- monoclinic zirconium dioxide (P2_1/c), calcium–silicon complex (Ca_Zr–Si_Zr), charge -1, spin 1/2, about C1 symmetry, nucleus: Zr with 7 O at 2.07 to 2.28 Å, 2.18 Å from the atom with the most spin: HSE06 (remark: this charge is never the stable one; the isotropic part lacks core polarization) axial ⁹¹Zr hyperfine coupling b (A∥ = a + 2b) -1.91 MHz